According to RPBE on rescaled r2SCAN geometries, a free-standing 0.45 nm thick (110) film of WSi2 (I4/mmm) (2 atomic layers) (remark: not checked against measurements) has an energy per atom relative to the bulk crystal at 0 K of 0.783 eV atom⁻¹ and an energy relative to bulk, normalised to the nominal surface area (T = 0 K) of 2.08 J/m^2.
At the BEEF-vdW on rescaled rev-vdW-DF2 geometries level, subsurface hydrogen occupying an interstitial position in Si-terminated CoSi2(111) (most favorable subsurface site in the top 2.58 Å for the most weakly adsorbed atom at a coverage of 10.1 H atoms per nm² (5 per supercell), the rest left on the surface) (remark: the same calculation in rev-vdW-DF2 missed its lab check on pure metals; the thin clean slab is slightly more stable with its upper planes slid) shows an energy with respect to surface-adsorbed H of 1.38 eV.
At the PBEsol + dilute-defect thermodynamics with r2SCAN vibrations level, interstitial Al in Os2Al3 (I4/mmm) (Al-Al dumbbell on Al's site, oriented about ⟨010⟩) (remark: not checked against measurements; uses lower magnetic states in which it wasn't relaxed) shows a log₁₀ of the thermal-equilibrium defect concentration per lattice site at 400 °C at exact stoichiometry of -36.8, a log10 of the equilibrium defect concentration per lattice site at 400 °C with 0.2 at.% excess Al of -33.5 and a log10 of the equilibrium defect concentration per lattice site at 400 °C with 0.2 at.% excess Os of -40.1.
At the r2SCAN+rVV10 level, a free-standing (001) film of 10 cation layers cut from rutile (P42/mnm) TiO2 (2×2 cell, with 8 H2O taken up on each face per 84 Å² cell) (remark: not checked against measurements) shows a mean cation q_Bader (cation layer 1 from the surface, two-face average) of 2.35 e, a mean cation q_Bader (cation layer 2 from the surface, two-face average) of 2.37 e, a mean cation q_Bader (cation layer 3 from the surface, two-face average) of 2.36 e, a mean cation q_Bader (cation layer 4 from the surface, two-face average) of 2.37 e and a mean cation q_Bader (cation layer 5 from the surface, two-face average) of 2.37 e.
At the r2SCAN-D4//ωB97X-D3(BJ) level, the gas-phase dissociative electron attachment e⁻ + WOF4(OMe2) → WF4(OMe2) + O⁻ (remark: not checked against measurements) shows a thermodynamic energy threshold E_thr at 0 K of 6.36 eV.
According to optB88-vdW//rev-vdW-DF2, CoB (cobalt monoboride) (Pnma, No. 62) (remark: not checked against measurements) has a harmonic ΔG of formation at 200 °C of -0.352 eV atom⁻¹, a harmonic ΔG of formation at 300 °C of -0.352 eV atom⁻¹ and a harmonic ΔG of formation at 400 °C of -0.352 eV atom⁻¹.
According to LAK + Boltzmann transport with a constant relaxation time, Zr6CuBi2 (P-62m, No. 189) (r2SCAN lattice parameters and atomic positions) (remark: the same calculation in r2SCAN missed its lab check on Hall coefficients for a constant mean free path; so anisotropic that a polycrystal's value can lie far from the mean) has a low-field Hall coefficient R_0 for H ∥ a at T = 295 K of 1.29 ×10⁻¹⁰ m³/C, a low-field ordinary R_H (295 K, H ∥ c) of 30.1 ×10⁻¹⁰ m³/C and an ordinary Hall coefficient R_0 in the weak-field limit at 295 K, averaged over directions (negative for electron-like carriers) of 10.9 ×10⁻¹⁰ m³/C.
According to HSE06 + transition-state theory with a kT/h prefactor, oxygen vacancy near the a-HfO2/a-SiO2 interface (1.5 Å into the amorphous SiO2 from interface 1, total charge +2, reaction: H in the O vacancy + H on a nearby anion → the vacancy + H2) (remark: one path at one site in one model; more than one step, with one saddle converged; not checked against measurements) has a log10 of the ZPE-corrected reverse rate constant in s⁻¹ at 125 °C of -4.7 and a log10 of the ZPE-corrected reverse rate constant in s⁻¹ at 400 °C of 2.7.
At the r2SCAN + harmonic transition-state theory level, a near-interface Si dangling bond with three Si back-bonds at HfO2/Si(001) (0.7 Å into the Si from interface 2, the lower (001) face of Si against HfO2, total charge +1, reaction: Si-H → bare Si + H in a nearby bond) (remark: one path at one site in one model; a carrier stays in the bands, so the reacting atoms have another charge; only H's modes are counted; no tunnelling; the same calculation in HSE06 missed its lab check) shows a H/D KIE for the forward step at 125 °C of 1.6 and a H/D KIE for the forward step at 400 °C of 1.5.
At the r²SCAN level, a single Co impurity atom in fluorosilicate glass (FSG) (SiOF) with 7% F (charge state +1, averaged over cells) (remark: not checked against measurements; the glass is a bond-switching model) shows an E_m (10 Å, from lowest-energy site) of 0.56 eV.
When TiSi (Pnma) is measured, the formation enthalpy is -39.2 kcal/mol (298 K). According to RPBE//rev-vdW-DF2, FeB-type TiSi (Pnma) has a ΔE_f of -0.74 eV atom⁻¹.
At the HSE06 (partly with r2SCAN force constants) + T-matrix and Boltzmann transport level, O on As's site in zinc-blende GaAs (F-43m) (neutral, 1 unpaired electron, O relaxed off the site) (remark: the same calculation in r2SCAN missed its lab check; leaves out scattering by the defect's spin or reorientation) shows a k_L (300 K, defect conc. 1e17 cm⁻³) of 46.1 W m-1 K-1, a κ_ph (T = 300 K, n_def = 1 × 10¹⁸ cm⁻³) of 45.2 W m-1 K-1, a κ_L at room temperature with 1 × 10¹⁹ defects/cm³ of 38.9 W m-1 K-1, a 300 K lattice thermal conductivity at a defect density of 1E20 cm-3 of 22.1 W m-1 K-1 and a phonon thermal conductivity at room temperature and a defect density of 1 × 10²¹ cm⁻³ of 8.31 W m-1 K-1.
According to HSE06+D3(BJ)//r2SCAN+rVV10, Mo_2/α-cristobalite SiO2(101) with 4.9 single Si–OH groups per nm² (putative global minimum, unreacted with the surface) (remark: the same calculation in r2SCAN+rVV10 missed its lab check; rests on an intact structure that is metastable against reacting with the surface; the program warned about an electronic state) has an energy gain per atom on clustering of isolated adatoms (positive if clustering is favorable) of 1.28 eV and an E_(N−1) + E_1 − E_N (adsorbed clusters and isolated adatom) of 2.57 eV.
According to rev-vdW-DF2, SiClF2 on the Ni/Si-terminated NiSi(010) surface (b < a < c setting) has a shortest Si-Si bond length at the adsorbate/surface interface of 2.34 Å, a minimum adsorbate–surface Cl–Ni distance of 2.57 Å, a F-Si bond length of the adsorbed species of 1.60 Å and a Si-Cl bond length of the adsorbed species of 2.11 Å.
According to harmonic transition-state theory on rev-vdW-DF2, AlClI(ads) → AlI(ads) + Cl(ads) on IrAl(110) with mixed Al/Ir termination (remark: this method missed its lab check on barriers) has a log10 of the forward rate coefficient in s⁻¹ at 200 °C of 3.8, a log10 of the forward rate coefficient in s⁻¹ at 300 °C of 5.3, a log10 of the forward rate coefficient in s⁻¹ at 400 °C of 6.3 and a log₁₀(k_−1/s⁻¹), reverse step, per site with θ = 1 for each reacting adsorbate, T = 300 °C of 8.2.
According to LAK on r2SCAN geometries, an In atom (bonded to 5 O and 1 H; to 5 O without the defect; 2.15 Å from the defect) at an O vacancy holding one H (charge -1; as H on metal; the missing O was bonded to 1 In, 1 Ga and 1 Zn; nearest metals Zn at 1.8 Å, In at 2.4 Å, Ga at 2.8 Å, In at 2.9 Å and Zn at 3.0 Å) in low-density a-InGaZnO4 (ρ = 5.53 g/cm³) (remark: such values missed their lab check, which had only other elements; a learned potential made the glass; metals trap two of the electrons, and in HSE06 such forms are almost never as stable as charge +1; includes a lasting rearrangement of the glass) has a ¹¹⁵In C_Q of 170 MHz.